DFT results

compound	symmetry	system	method	remark	result
ferroelectric orthorhombic HfO2	-	vanadium at the Hf position	HSE06 hybrid DFT	-	transition level above valence band (+1/0) 1.62 eV; transition level below conduction band (+1/0) 4.46 eV; transition level above valence band (0/-1) 2.34 eV; transition level below conduction band (0/-1) 3.75 eV; transition level above valence band (-1/-2) 4.37 eV; transition level below conduction band (-1/-2) 1.71 eV
Cu2CdSiTeSe3	Cm	interstitial H	HSE06 hybrid DFT	-	transition level above valence band (+1/-1) 0.69 eV; transition level below conduction band (+1/-1) 0.68 eV
cristobalite-like GeSe2	I-42d	Ga on Ge's site	r2SCAN+rVV10 with HSE06 band edges	-	transition level above valence band (0/-1) 0.41 eV; transition level below conduction band (0/-1) 1.96 eV
alpha-quartz SiO2	P3221	N on O's site next to interstitial Li	r2SCAN meta-GGA	-	transition level above valence band (+1/0) 1.51 eV
InGaZnO4	P2/m	W on In's site, an ordered alloy	PBE0	W_In(+3) may not be converged	transition level above valence band (+3/+2) 2.41 eV
rutile GeO2	P42/mnm	N_O center	r2SCAN meta-GGA	-	transition level above valence band (0/-1) 1.41 eV
monoclinic Dy2O3	-	V_O center, on the 4i (0.03, 0, 0.66) site	DD-RSH-CAM	4f levels left out	transition level above valence band (+2/+1) 4.63 eV; transition level below conduction band (+2/+1) 2.20 eV; transition level above valence band (+1/0) 5.06 eV; transition level below conduction band (+1/0) 1.77 eV; transition level above valence band (0/-1) 6.01 eV; transition level below conduction band (0/-1) 0.82 eV
SnCd2SiP4	I-4	V_P center	DD-RSH-CAM	-	transition level above valence band (+1/0) 1.02 eV; transition level below conduction band (+1/0) 0.96 eV; transition level above valence band (0/-1) 1.22 eV; transition level below conduction band (0/-1) 0.76 eV